| Compound | Symmetry | Case | Theory | Remark | Result |
|---|---|---|---|---|---|
| the reaction CH* → C* + H* on Al-terminated NiAl(100) | - | - | RPBE//rev-vdW-DF2 | - | forward barrier Ea,fwd, referenced to the adsorbed reactant 1.63 eV |
| zinc telluride | F-43m, No. 216 | arsenic incorporated on the tellurium sublattice, charge -1, defect conc. 1E20 cm-3, w/o free-carrier scattering | HSE06 (partly with r2SCAN force constants) + T-matrix and Boltzmann transport | the same calculation in r2SCAN missed its lab check on dopants that give free carriers; the defect's scattering is probably a little low | average phonon-defect scattering rate at 0.5 THz 0.023 ns⁻¹; average phonon-defect scattering rate at 1 THz 0.54 ns⁻¹; average phonon-defect scattering rate at 1.5 THz 6.7 ns⁻¹; average phonon-defect scattering rate at 2 THz 25 ns⁻¹ |
| the reaction SiH3Cl* → SiH2Cl* + H* on Si-terminated tetragonal WSi2(112) precovered with 8.0 Cl per nm² | - | 1.24 nm² cell | r2SCAN+rVV10//rev-vdW-DF2 | the same calculation in rev-vdW-DF2 missed its lab check on clean surfaces' barriers; the layer has a lower arrangement that the search missed; the surface itself rearranges; the layer rearranges into a higher form than its reference, and a lower one may exist; may include a further rebuilding of the surface | apparent activation barrier, referenced to the gas-phase reactant 1.20 eV |
| heavily Sn-doped InAlP2 (P-4m2) with 6.25% substitution on the Al sublattice (6.8×10²⁰ cm⁻³) | - | ordered alloy phase, neutral dopant superlattice, r2SCAN cell parameters of the undoped host, -42m symmetry at the dopant | DFT-r2SCAN | not checked against measurements | mean nearest-neighbour distance of tin 2.610 Å; displacement of the Sn atom from its ideal lattice site 0.00 Å; net magnetisation per impurity atom 0.93 μ_B; average bond length of the replaced host atom before doping 2.389 Å |
| amorphous SiO2 with 4.1 OH/nm² | - | band of the symmetric Si-O stretch of O bonded to C and Si (mixed with the symmetric Si-O stretch of O bonded to two Si; one mode per cell) at the reacting site after the step O-H* + SiPh(OMe)3 → O-SiPh(OMe)2* + MeOH, slab model with a cell area of 1.5 nm² | DFT-PBEsol | one small patch, and a learned potential made the glass; the product may have lower forms | mean bond distance of the stretching bonds 1.660 Å |
| CH3CH2OH* → CH2CH2OH* + H* on EtCp-precovered Rh(111) (1.9 EtCp/nm²) | - | periodic surface cell of 1.57 square nanometres | r2SCAN+rVV10//rev-vdW-DF2 | the same calculation in rev-vdW-DF2 missed its lab check on clean surfaces' barriers; any barrier to entering the layer is left out; the slab's lower magnetic state isn't used | apparent activation barrier, referenced to the gas-phase reactant 0.04 eV |
| bare β-Si3N4(10-10) | - | C atom (bonded to 3 H and N; one of 2 alike) of intact adsorbed SiMe3(NMe2), coverage 0.76 per nm² | r2SCAN+rVV10 | a bond of the surface opens | length of the C–H bond 1.09 Å; length of the C–N bond 1.50 Å; z coordinate relative to the highest non-hydrogen atom of the slab without adsorbate 2.5 Å |
| CH2NCH2* dissociation to CH2NCH* + H* at the (111) surface of platinum | - | - | RPBE//rev-vdW-DF2 | - | forward barrier Ea,fwd, referenced to the adsorbed reactant 0.76 eV |
| pristine rutile SnO2(110) | - | F atom (in F5Mo; bonded to Mo; F-Mo 1.82 Å; one of 3 alike) of reacted MoF6 (split into F5Mo (on O and Sn) and F (on Sn)), adsorbed at an areal density of 0.78/nm² | r2SCAN ΔSCF on r2SCAN+rVV10 geometries | not checked against measurements; other products may be lower | initial-state contribution to the F 1s core-level shift relative to F bonded to Mo in gas-phase MoF6 0.43 eV |
| intermediate formed when BBr3 undergoes gas-phase ligand exchange with Al(CH3)2Cl to yield BBr2Cl and Al(CH3)2Br | - | singlet state, old and new bonds both present | PBE0-D3(BJ)//ωB97X-D3(BJ) | not checked against measurements | enthalpy relative to the separated reactants at 298 K -45.7 kJ mol⁻¹ |
| zinc-blende ZnSe | F-43m, No. 216 | arsenic incorporated on the selenium sublattice, minimum-energy configuration at every charge state | DD-r2SCAN | not checked against measurements | lowest eigenvalue of the elastic dipole tensor in charge state 0 (positive for lattice expansion) -2.0 eV; intermediate eigenvalue of the elastic dipole tensor in charge state 0 (positive for lattice expansion) 2.2 eV; largest principal value of the elastic dipole tensor in charge state 0 (positive for lattice expansion) 2.2 eV |
| zircon-type hafnium(IV) silicate | - | iron incorporated on the hafnium sublattice, charge +1, spin 7/2, about C1 symmetry, nucleus: Si with 4 O at 1.60 to 1.66 Å, 3.32 Å from the atom with the most spin | DFT-HSE06 | the isotropic part lacks core polarization | smallest-magnitude principal value of the ²⁹Si hyperfine tensor 4.96 MHz; ²⁹Si A-tensor principal component of second-largest magnitude 5.72 MHz; largest-magnitude principal value of the ²⁹Si hyperfine tensor 6.11 MHz |
| a rearranged form of amorphous Al2O3 with F, after adsorbing 7.2 HF per nm² | - | 1.11 nm² cell | r2SCAN+rVV10 | a rebuilt layer, which a real surface needn't reach; one patch of a glass that a learned potential made | mean Bader charge of added F bonded to 2 Al -0.90 e; average F–Al bond length of added F bonded to 2 Al 1.830 Å |
| monoclinic HfO2 | P21/c | Lu on Hf's site next to Ti on Hf's site, charge +1, spin 1, about C1 symmetry, nucleus: O with 1 Ti at 1.82 Å, 1 Hf at 2.20 Å and 1 Lu at 2.26 Å, 2.59 Å from the atom with the most spin | r2SCAN on HSE06 geometries | - | ¹⁷O nuclear quadrupole coupling e²Qq/h -2.05 MHz; site spin magnetisation (Voronoi-cell integration) 0.108 electrons |
| unmodified MgO (100) surface | - | ordered monolayer of the amine C18H39N (R-NH2 → RNH2*, R = octadecyl), molecular coverage 3.25 nm⁻², 2 per periodic cell | r2SCAN+rVV10 on rev-vdW-DF2 geometries | not checked against measurements | ΔE_rxn per molecule (vs uncoated surface + gas, negative if favourable) -2.18 eV |
| single interstitial P atom in a-Ta40W35Si25 | - | seeded in the largest open-volume sites and relaxed, site-averaged | DFT-r2SCAN | a learned potential made the glass | net Bader charge on P in the relaxed resting position -1.34 e; volume enclosed by the zero-flux surfaces around P at its equilibrium site 16.5 Å^3; P magnetic moment at the energy minimum 0 μ_B; shortest interatomic distance from P after relaxation 2.40 Å |
| the reaction Ru(CH3)Cp(CO)2* → RuCp(CO)2* + CH3* on Ru(0001) precovered with 10.1 H per nm² | - | 1.59 nm² cell | harmonic transition-state theory on RPBE//rev-vdW-DF2 | the search may have missed a lower arrangement of the layer; may be too fast, as any rise to the separated fragments isn't counted | log10(kf/s⁻¹) at 200 °C 8.4; log10(kf/s⁻¹) at 300 °C 9.2; log10(kf/s⁻¹) at 400 °C 9.8; log10 of the reactive sticking coefficient at 300 °C, neglecting site blocking by the layer -10.2 |
| S/Au(100) with 11.9 S atoms nm⁻² adsorbed on the originally clean surface | - | in-plane supercell area: 1.34 nm2 | r2SCAN+rVV10 | a rebuilt layer, which a real surface needn't reach; from a provisional projection | avg. ICOHP (Au–Au back bonds, intact), before modification, surface Au binding 1 added S -0.67 eV; mean ICOHP of the intact Au–Au back bonds after modification, for surface Au bonded to 1 added S -0.71 eV |
| cubic scandium(III) oxide | - | tungsten in an interstitial position, growth conditions chosen to minimise the dopant's formation energy, W chemical potential 0 eV referenced to the element | r2SCAN with HSE06 band edges | a lower state may be missing; not checked against measurements | formation energy in the +2 charge state with the Fermi level at the valence band maximum -0.79 eV; formation energy in the +1 charge state with the Fermi level at the valence band maximum 2.24 eV; formation energy in the 0 charge state with the Fermi level at the valence band maximum 6.42 eV; midgap formation energy 4.90 eV |
| gaseous In(O)H | - | name: hydridooxoindium | G0W0@ωB97X-D3(BJ)//ωB97X-D3(BJ) | not checked against measurements | BE of occupied level 2 (levels counted from the highest, degeneracies grouped) 10.7 eV; BE of occupied level 3 (levels counted from the highest, degeneracies grouped) 14.4 eV; BE of occupied level 4 (levels counted from the highest, degeneracies grouped) 23.6 eV; BE of occupied level 5 (levels counted from the highest, degeneracies grouped) 25.6 eV; BE of occupied level 6 (levels counted from the highest, degeneracies grouped) 27.6 eV |
| rutile germanium oxide | - | technetium incorporated on the germanium sublattice, μ_tot(q = +1) = 2 μB, μ_tot(q = 0) = 3 μB | HISS | from an extrapolated curve; such barriers missed their lab check, and real ones can be far lower | classical barrier to hole trapping by the defect in charge state 0, from configuration-coordinate curves 0.10 eV |
| La2Si2O7 in non-crystalline form | - | reaction Si-O + CH3OH → Si-OCH3 + H-O of one molecule with one Si-O bond, for cleavage of one typical Si–O bond of length 1.64 Å, Si center bound to 4 O, departing O bound to 1 Si and 2 La, angles at O of 86° and 165° to the bond | rev-vdW-DF2 on r2SCAN+rVV10 geometries | the same calculation in r2SCAN+rVV10 missed its lab check on reaction energies; a learned potential made the glass; other bonds change too; the search is unsure in glasses with a metal; the molecule splits at another bond first | net reaction energy E_rxn (reference: molecule in vacuum and empty glass matrix, negative values favorable) 1.12 eV |
| gas-phase oxidative addition Rh(MeCp) + CH4 → RhH(MeCp)(CH3) | - | - | ωB97M-V//ωB97X-D3(BJ) | this method missed its lab check on transition metals' reaction enthalpies | ΔH of reaction at 298 K -51.2 kJ mol⁻¹; free enthalpy of reaction ΔrG at 100 °C and 1 bar 4.4 kJ mol⁻¹; free enthalpy of reaction ΔrG at 200 °C and 1 bar 19.5 kJ mol⁻¹; free enthalpy of reaction ΔrG at 300 °C and 1 bar 34.4 kJ mol⁻¹; free enthalpy of reaction ΔrG at 400 °C and 1 bar 49.0 kJ mol⁻¹ |
| surface Cl-transfer reaction Al(N(CH3)2)2* + ZrCl4* → Al(N(CH3)2)2Cl* + ZrCl3* on ZrAl3(110) (D023 structure, Al-terminated) | - | - | RPBE//rev-vdW-DF2 | - | E_act vs. separately adsorbed reactants 0.98 eV |
| gaseous Ni(CH2CHCH2)(CH3CH2O) | - | - | ωB97M-V//ωB97X-D3(BJ) | - | spin-splitting energy E(S = 1) − E(S = 0) 31.2 kJ mol⁻¹ |
| Zr–O bond cleavage in Zr(OH)3-OZr(OH)3 (ZrO2 cluster model) by HO2⁻ in aqueous solution with the anion's O–O bond left intact | - | 3 additional explicit H₂O, etchant at 1 mol L⁻¹, path starting with binding of the new group at the metal center | ωB97M-V/SMD//B3LYP-D4 | this method missed its lab check; includes the metal's uptake of water; the metal may hold too few waters; forms with a further bridge, which can be much lower, were left out | reactant complex (RC) electronic energy relative to infinitely separated reactants -174.8 kJ mol⁻¹; electronic energy of transition state 1 (zirconium–oxygen bond formation) referenced to the infinitely separated reactants -163.7 kJ mol⁻¹; ΔEel(INT1, bond intact, new non-aqua ligand on the metal) vs. separated reactants -187.3 kJ mol⁻¹; Eel(TS2, H transfer) − Eel(separated reactants) -184.1 kJ mol⁻¹; IM2 electronic energy vs. isolated reactants (non-water ligand added to metal, target bond unbroken) -199.6 kJ mol⁻¹; electronic energy of TS3 (H transfer) relative to the separated reactants -180.6 kJ mol⁻¹ |
| wurtzite AlN | P63mc | O on N's site next to Ti on Al's site, charge -1, spin 3/2, about C1 symmetry, nucleus: O with 3 Al at 1.80 to 1.91 Å and 1 Ti at 2.16 Å, part of the defect, 2.16 Å from the atom with the most spin | DFT-HSE06 | - | p-orbital spin population in the atom's PAW sphere 0.039 electrons |
| gaseous GaH2(NH3) | - | name: amminedihydridogallium | binary-encounter-Bethe (BEB) theory on G0W0 levels//ωB97X-D3(BJ) | this method missed its lab check | total electron-impact ionization cross section at the peak 8.04 Å² |
| HfO2 (polar orthorhombic Pca2₁) doped with Pr on 18.8% of the cation sublattice and charge-balanced by vacancies on 4.69% of O sites | - | fully relaxed Hf26Pr6O61 supercell, one special quasi-random structure | DFT-r2SCAN | not checked against measurements; the polar phase is strongly distorted | lattice parameter a 5.290 Å; cell parameter b 5.137 Å; c-axis lattice parameter 5.185 Å |
| amorphous ternary oxide containing indium and zinc in a mole ratio of 2 to 1 | - | In atom (bonded to 5 O; to 6 O without the defect; 2.06 Å from the defect) at an O vacancy (charge +2; the missing O was bonded to 4 In; nearest metals In at 2.1 Å, In at 2.3 Å, In at 2.5 Å, In at 2.6 Å and In at 3.3 Å) | HSE06 on r2SCAN geometries | such values missed their lab check, which had only other elements; a learned potential made the glass | ¹¹⁵In quadrupolar coupling constant C_Q 175 MHz |
| amorphous multicomponent oxide with In, Ga and Zn cations in a mole ratio of 2:3:1 | - | Ga atom (bonded to 5 O; 2.76 Å from the defect) at an O vacancy (charge 0; the missing O was bonded to 2 In and 2 Ga; nearest metals Ga at 1.6 Å, In at 1.8 Å, In at 2.5 Å, Ga at 2.8 Å and Zn at 2.9 Å) | LAK on r2SCAN geometries | such values missed their lab check; a learned potential made the glass | ⁷¹Ga NMR quadrupolar coupling parameter C_Q 14.8 MHz |
| carbon | Fd-3m, No. 227 | tin substitutional complexed with hydrogen in an interstitial position, μ_tot(q = +1) = 0 μB, μ_tot(q = 0) = 1 μB | DFT-r2SCAN | the pair isn't bound at some charges; one vibration describes it poorly; such values missed their lab check | Huang–Rhys factor for lattice relaxation after the charge-state change 0 → +1, evaluated in charge state +1 12; effective harmonic phonon energy of the q = +1 potential energy curve in the +1/0 configuration coordinate diagram 131 meV; Huang–Rhys factor for lattice relaxation after the charge-state change +1 → 0, evaluated in charge state 0 6.7; effective harmonic phonon energy of the q = 0 potential energy curve in the +1/0 configuration coordinate diagram 108 meV; PL FWHM (0 K, hole capture, initial charge 0) 0.22 eV |